Simulation summary

With DFT-r2SCAN, we obtain for In4Te2SeS in Cm (remark: doubtful: it includes the strain energy of another functional's geometry) an energy of formation of -0.56 eV per atom.
Calculations on InGa2N3(110) surface in Cmc2_1 (9.9-Å-thick slab) with HSE06@PBE yield a calculated smallest direct gap of 2.139 eV.
With optB88-vdW, we obtain for PtCu(11-20) surface in P-6m2 (8.2-Å-thick slab) (remark: doubtful: it includes the strain energy of another functional's geometry) a surface energy of 2.01 J/m².
With rev-vdW-DF2, we obtain for an isolated sheet of 1T-CrTe2 (5 layers thick) a density of states within about 0.2 eV of the Fermi level of 0.538 states/eV per atom, a spin polarisation near the Fermi level of 51.48 % and a largest spin moment on one atom of 2.701 μB.
Calculations on Ba2TaSnO6 in P4/mmm with DFT-r2SCAN (remark: doubtful) yield a density of states within about 0.4 eV of the Fermi level of 0.126 states/eV per atom.
Calculations on an isolated sheet of α-TiCl3 (1-layer) with r2SCAN+D3(BJ) (remark: doubtful: the reference from which the result counts may be unsound) yield a cleavage energy of 0.14 J/m².
With PBEsol+D3(BJ), we obtain for a neutral Se-on-Te antisite (site 3 of 3) in a sheet of BiSb3Se3Te3 (20-atom cell) (remark: doubtful) an electron affinity of 4.53 eV.
With rev-vdW-DF2, we obtain for a Sn atom occupying a Sb lattice site (Sn_Sb) (site 2 of 2) in GeBi2Sb2Te7 in P3m1 (1/6 substitution) a lattice constant a of 4.338 Å, a lattice constant c of 23.73 Å, a mean distance from the doped site to its 6 nearest neighbours of 3.142 Å and a change in volume per atom of -0.288 %.